Computed values

DD-PBE0 on HSE06 geometries gives substitutional tungsten on the hafnium site paired with substitutional scandium on the hafnium site in monoclinic hafnium oxide (charge +2, spin 1/2, about C1 symmetry, nucleus: Hf with 7 O at 2.04 to 2.25 Å, 2.25 Å from the atom with the most spin) (remark: the isotropic part lacks core polarization) a ¹⁷⁷Hf Fermi contact hyperfine interaction of -12.9 MHz and a ¹⁷⁷Hf anisotropic hyperfine parameter b (A∥ = a + 2b) of -0.57 MHz.